MACE-MPA-0 (machine-learned potential) predicts that Li6S2ClI (P4/mmm) has a wavenumber of the lowest-lying optical phonon at the Brillouin zone centre (negative if imaginary) of -150.5 cm⁻¹.